First-principles data

With optB88-vdW on rev-vdW-DF2 geometries, we obtain for an ordered monolayer of the carboxylic acid C9H18O2 (R-COOH → RCOO* + ½ H2, R = octyl) on Ni(111) (clean surface) (molecular coverage 3.85 nm⁻², 1 per periodic cell) (remark: not checked against measurements) a ΔE_rxn per molecule (vs uncoated surface + gas, negative if favourable) of -1.84 eV.
With HSE06//r2SCAN+rVV10, we obtain for the removal of one surface atom as GaF(g) on F/GaAs(110) with 11.8 F atoms nm⁻² adsorbed on the originally clean surface (1.35 nm² slab cell) (remark: not checked against measurements; a rebuilt layer, which a real surface needn't reach; an upper bound) an energy of removal at the most favourable site found, using surface ligands where any are needed of 3.39 eV.
Calculations on Cl at the Se position paired with a vacancy of Se across the layer in a free-standing 2H-MoSe2 monolayer with rev-vdW-DF2 (remark: such values missed their lab check) yield a donor level (+/0) above E_v of 0.49 eV, a donor level (+/0) below E_c of 1.00 eV, a charge-state transition energy E(+1/0) on the absolute vacuum scale of -5.04 eV, an acceptor level (0/-) above E_v of 1.44 eV, an acceptor level (0/-) below E_c of 0.05 eV and a charge-state transition energy E(0/-1) on the absolute vacuum scale of -4.09 eV.
With r2SCAN+rVV10, we obtain for the reaction O-H* + SiCl4 → O-SiCl3* + HCl (first ligand exchange) on hydroxylated In2O3(111) surface of the bixbyite phase, with 3.4 bridging OH per nm² (A_cell = 1.78 nm²) (remark: the saddle covers only a later part of the step) a zero-point correction to the activation barrier (from the start of the path) of -0.07 eV and a zero-point energy correction to the transition-state energy relative to the separated reactants of -0.07 eV.
With DFT (r2SCAN), we obtain for an ordered alloy with germanium at a site fraction x = 1/16 on the molybdenum sublattice of molybdenum in Im-3m (Mo15Ge cell in Pm-3m, no net charge, uniaxial-stress tension in [100], other stress components zero) a transverse strain along [010] at 15% tensile strain of -4.6 % and a transverse strain along [010] at 17.5% tensile strain of -5.8 %.
Calculations on a t-HfO2 (101) slab in vacuum (P42/nmc, 6 cation layers) (indexed on a 3.6 × 3.6 × 5.2 Å cell, with 2 H2O taken up on each face, doped with 2 Y for Hf and 1 O vacancy per 45 Å² cell, dopants in the second cation layer at the face with the lower vacuum level before doping) with r2SCAN on r2SCAN+rVV10 geometries (remark: not checked against measurements) yield a solution energy relative to bixbyite Y2O3 and monoclinic HfO2 of -0.370 eV per Y.
With rev-vdW-DF2//r2SCAN+rVV10, we obtain for the etch reaction CdF2(s) + CO(g) → CdF2(CO)(g) of bulk crystalline CdF2 in Fm-3m (remark: only r2SCAN+rVV10 has a lab check's verdict) an energy change of the overall reaction per etched atom of 2.36 eV.
With DFT (PBEsol), we obtain for the band of the Zr-O stretch of OH bonded to Zr (mixed with the bend of OH bonded to Zr; 2 modes per cell) at the reacting site before the step Zr-O-H* + HfCl4 → Zr-O-HfCl3* + HCl (earlier: ZrCl4 binds at O-H and loses Cl as HCl, then H2O replaces the grafted group's Cl with OH, releasing HCl (three times)) on SiO2(101) (α-cristobalite, 4.9 single silanols/nm²) (1.6 nm² per periodic cell) an average length of the stretching bonds of 2.042 Å.
With DD-r2SCAN, we obtain for a S substitutional on N neighboring a Sn substitutional on Ga (SN–SnGa) in wurtzite gallium nitride (net spin moment: 0 μB for charge +2, 1 μB for charge +1, metastable defect configuration for charge +2) (remark: the pair isn't bound at some charges; such values missed their lab check) a vertical photoionization energy for electron emission from charge state +1 of 1.43 eV and a vertical emission energy for radiative capture of a hole by the defect in charge state +1 of 2.26 eV.
Calculations on the band of the Si-H stretch of SiH bonded to B, two Si and Sn (one mode per cell) at the reacting site after the step BH3(g) → BH2* + H* (at the two atoms of one dimer (bare Si and bare Sn)) on clean Si(001)-2×1 (2.4 nm² cell) with rev-vdW-DF2 (remark: not checked against measurements; the product may have lower forms) yield a per-cell infrared absorption intensity for light polarized normal to the surface of 3.9 km/mol.
With optB86b-vdW on r2SCAN geometries, we obtain for an In substitutional on Ti (InTi) in titanium nitride in Fm-3m (rich limits from the elemental reference phases or the onset of spontaneous vacancy formation, neglecting secondary compound phases) (remark: not checked against measurements) a dissolution energy of In from bulk In (Ti-rich) of 5.28 eV and a dissolution energy of In from bulk In (N-rich) of 2.76 eV.
Calculations on the reaction (Cp)* → cyclo[CCHCHCHCH]* + H* on Ir(211) precovered with 5.5 O per nm² (1.09 nm² cell) with RPBE//rev-vdW-DF2 yield a barrier height from the adsorbed reactant to the transition state of 1.05 eV, an E_TS − E(separately adsorbed products) of 0.70 eV and a ΔE_TS relative to the clean surface (gas-phase reference for both) of 0.90 eV.
With ωB97M-V/SMD//B3LYP-D4, we obtain for Int2 (Ti(OH)3-OTi(OH)3 + HF, Ti–O cleavage, TiO2 cluster model, aq.) (no further explicit waters, etchant at 1 mol/L, a path on which the metal first binds the new group; at this point: with the bond whole and a new group other than water on the metal) a Ti-O Wiberg bond order (bond to the leaving group) of 0.25, an IAO-derived charge of the titanium center of 1.56 e, a net atomic charge of the leaving O from IAO population analysis of -0.78 e and a Wiberg bond index of the newly formed Ti–F bond of 0.70.
Calculations on an O vacancy with added N near the interface of amorphous Al2O3 on amorphous InGa3Zn2O8 (5.2 Å into the amorphous Al2O3 from interface 1) with hybrid DFT (HSE06) (remark: one site in one model; a metastable level; the defect moves or rebonds away from this site; includes a wider rearrangement of the stack; this method missed its lab check) yield a +5/+4 trap level above the valence band edge of amorphous InGa3Zn2O8 of 2.14 eV.
Calculations on a surface O atom (bonded to 2 Hf; 3.5 Å below the adsorbate-free surface's top heavy atom) beside intact adsorbed AlMe2(OiPr) on fluorinated monoclinic HfO2(-111) with a surface F density of 18.3 × 10¹⁴ cm⁻² (adsorbate coverage of 0.76 per nm²) with r2SCAN on r2SCAN+rVV10 geometries (remark: the surface is metastable, as it has a lower form; a bond of the surface opens) yield a ground-state q_Bader(O) of -1.19 e and a q_Bader(O) with the core hole (hole charge included) of -0.72 e.
Calculations on silicon nitride in P31c (α-Si3N4-type, (0001)[11-20] shear, other stresses relaxed) with DFT (r2SCAN) (remark: the indices depend on the axes' setting, which may be turned 180° about c from the usual one) yield a Si-N bond length (most elongated bond of this type) under a shear strain of 17.5% of 1.811 Å, a Si-N bond length (most elongated bond of this type) under a shear strain of 21% of 1.835 Å, a Si-N bond length (most elongated bond of this type) under a shear strain of 24.5% of 1.862 Å, a Si-N bond length (most elongated bond of this type) under a shear strain of 28% of 1.902 Å, a Si-N bond length (most elongated bond of this type) under a shear strain of 31.5% of 1.962 Å and a Si-N bond length (most elongated bond of this type) under a shear strain of 35% of 2.113 Å.
With LAK on r2SCAN geometries, we obtain for a Ga atom (bonded to 4 O; 3.59 Å from the defect) at an O vacancy (charge +2; the missing O was bonded to 1 In and 2 Ga; nearest metals In at 2.4 Å, Ga at 2.5 Å, Ga at 2.6 Å, Ga at 2.8 Å and Ga at 3.2 Å) in amorphous In-Ga oxide (In:Ga = 1:2) (remark: such values missed their lab check; a learned potential made the glass; includes a lasting rearrangement of the glass) a ⁷¹Ga NMR quadrupolar coupling parameter C_Q of 18.7 MHz.
With rev-vdW-DF2, we obtain for atomic oxygen on Ru(0001) at a preadsorbed hfac coverage of 1.3 nm⁻² (1.59 nm² cell, hfac: hexafluoroacetylacetonate) a smallest bond length between O of the adsorbate and Ru of the surface of 1.99 Å.
With DFT (PBEsol), we obtain for an interstitial Ca atom (Ca(i)) in zincblende indium phosphide (at the lowest point of the migration energy curve) (remark: a rival form or path lies close; the same calculation in r2SCAN missed its lab check) a ΔV_rel (q = +2, E_F = E_V) of 29.1 Å3 and a relaxation volume for q = +2, E_F at the CBM of 54.8 Å3.
Calculations on a Zn atom (neighbours O at 1.92, 1.92 and 2.03 Å; H at 1.70 Å; nearest metal Ga at 2.96 Å; 1.7 Å from the defect) at an O vacancy holding one H (charge -1; as H on metal; the missing O was bonded to 2 In and 2 Zn; nearest metals Zn at 1.8 Å, Zn at 1.9 Å, In at 2.4 Å, In at 3.1 Å and Zn at 3.5 Å) in amorphous In-Ga-Zn-O (In:Ga:Zn = 2:1:3) with DFT (r2SCAN) (remark: not checked against measurements; a learned potential made the glass; the structure isn't a minimum in HSE06; it may ionize in a larger cell; metals trap two of the electrons, and in HSE06 such forms are almost never as stable as charge +1; without the cell's charged background, about 0.2 eV higher per unit of positive charge; with the core hole its sign may differ) yield an initial-state chemical shift of the Zn 1s binding energy from its mean in the defect-free film of 0.60 eV and a Zn 1s BE shift (initial state only, same atom, defective minus pristine) of 0.68 eV.
With RPBE//rev-vdW-DF2, we obtain for NH2 adsorbed on the MeCp-precovered Rh(111) surface (1.9 MeCp/nm²) (slab cell with a surface area of 1.57 nm²) (remark: the same calculation in rev-vdW-DF2 missed its lab check on clean surfaces) an E_form using NH3 gas and H2 gas as references of 0.22 eV.
With r2SCAN+rVV10, we obtain for wurtzite Zn0.67Mg0.33O with Ga on 4.17% of the cation sites and compensating vacancies on 2.08% of the cation sites (stress-free, one quasi-random Zn29Mg16Ga2O48 cell, uniform polarization reversal through the layered hexagonal structure) a P_sp (half the switching charge along c) of 81.3 μC/cm², a mean anion displacement relative to the cations of 1.181 Å and an effective anion charge averaged over the switching path of -2.01 e.
With DD-r2SCAN, we obtain for a Fe substitutional on Sn (FeSn) in rutile tin dioxide in P42/mnm (ground-state configuration in each charge state) (remark: not checked against measurements) a donor level (+/0) above E_v of 0.95 eV, a d(E_T − E_V)/dp, +1/0 level of 26 meV/GPa and a pressure derivative of the (+1/0) level depth below the conduction-band minimum of 28 meV/GPa.
Calculations on an O atom (bonded to 2 In and 2 Zn; 2.89 Å from the defect) at interstitial H (charge -1; as a hydroxyl; nearest metals Zn at 2.1 Å, Zn at 2.4 Å, In at 2.7 Å, In at 2.8 Å and In at 2.9 Å) in non-crystalline In-Zn oxide of metal composition In:Zn = 2:1 with LAK on r2SCAN geometries (remark: such values missed their lab check; a learned potential made the glass; it may ionize in a larger cell; metals trap two of the electrons, and in HSE06 such forms are almost never as stable as charge +1) yield a NQCC C_Q for ¹⁷O of -1.63 MHz.
With HISS, we obtain for a Ge dangling bond bonded to two Si atoms and one Ge atom near the interface between SiO2 and fully relaxed Si0.5Ge0.5(001) (0.9 Å into the Si0.5Ge0.5 from interface 1, total charge 0, reaction: Ge-H + H′2 → Ge-H′ + HH′) (remark: one path at one site in one model; the same calculation in HSE06 missed its lab check) an initial-state energy relative to the isolated neutral passivated site and gas-phase H2 of 0.03 eV and an E_final − [E(isolated neutral passivated site) + E(H2, gas)] of 0.03 eV.
With r2SCAN+rVV10, we obtain for acetylacetone (enol) adsorbed on bare Cu(110) (not dissociated, surface concentration 0.93E14 cm-2) a net charge of the adsorbed species by Bader partitioning of -0.37 e and a work function change upon adsorption of -0.86 eV.
Calculations on the etch step (*Ge)2(*GeH)Si(OH) + HBr(g) → (*Ge)2SiBr(OH) + *GeH2 (HBr breaking the Si-Ge dimer bond) on Si0.5Ge0.5(100) surface with OH on the Si atom and H on the Ge atom of every dimer, on alternating sides of the dimer row (at the silicon atom that originally has one 1.66 Å Si-O bond and 2.39, 2.39 and 2.46 Å Si-Ge bonds, losing the 2.46 Å bond, 1.22 nm² per cell) with r2SCAN+rVV10 (remark: one random arrangement of the alloy) yield an outward surface dipole change per cell from before to after the step, with any gas-phase product removed of -0.14 e Å.
With hybrid DFT (HSE06), we obtain for Se on S's site beside a vacancy of S in the same plane in free-standing monolayer 2H-WS2 (remark: not checked against measurements) a binding energy E_b (neutral defects, positive if bound) of 0.01 eV.
Calculations on the reaction Pt(MeCp)* + O* → Pt(cyclo[C(CH2)CHCHCHCH])* + OH* on Pt(111) with harmonic transition-state theory on optB88-vdW//rev-vdW-DF2 (remark: the same calculation in rev-vdW-DF2 missed its lab check on barriers; an adsorbate's ring lies on the surface, and has nearly left its metal; the barrier may be too low, as DFT didn't follow the whole path) yield a lg(k_rev/s⁻¹) at 300 °C, site-normalised, unit coverages of 5.6.
With DFT (PBEsol), we obtain for Hf0.5Zr0.5O2, polar orthorhombic phase (Pca21) (Hf16Zr16O64 SQS (one configuration), (101) film strained biaxially by +1%, collective polarization reversal, o-t-o path) (remark: the same calculation in r2SCAN+rVV10 missed its lab check; real films switch at far lower fields) a forward intrinsic coercive field (maximum-slope estimate from the switching path) of 13.2 MV/cm and an ideal coercive field from the steepest point of the switching energy profile, backward of 13.2 MV/cm.
With RPBE on r2SCAN geometries, we obtain for an interstitial Au atom (Au(i)) in zirconium disilicide in Cmcm (remark: not checked against measurements) an Au defect formation energy (reference: elemental bulk Au) of 1.99 eV.
With hybrid DFT (HSE06), we obtain for a Co substitutional on Ti (CoTi) in anatase titanium dioxide (charge -1, spin 2, about Cs symmetry, nucleus: Ti with 6 O at 1.87 to 2.00 Å, 3.78 Å from the atom with the most spin) (remark: not checked against measurements) a nuclear quadrupole coupling constant C_Q of ⁴⁷Ti of -10.4 MHz and a quadrupole asymmetry parameter of 0.50.